Simulation summary

| crystal | space group | system | theory | substitution energy E_sub [eV] |
|---|---|---|---|---|
| In6Ga2PAs7 | Pm | Te substituting for As (site 2 of 7), 1 in 14 | PET-OMat-S (machine-learned potential) | -0.04 |
| ordered Sn0.125Ge0.125Si0.75 | P-42m, no. 111 | Sb incorporated on the Ge sublattice (Sb_Ge), 1 in every 4 substituted | PET-MAD-S 1.6 (machine-learned potential) | 0.57 |
| Zr2GeSiO8 | I-4, no. 82 | Bi incorporated on the Zr sublattice (Bi_Zr) (site 1 of 2), 1 in every 4 substituted | GGA-PBE | 8.11 |
| titanium orthosilicate (TiSiO4) | C2, no. 5 | Zr incorporated on the Ti sublattice (Zr_Ti), 1 in every 6 substituted | GGA-PBEsol | -0.36 |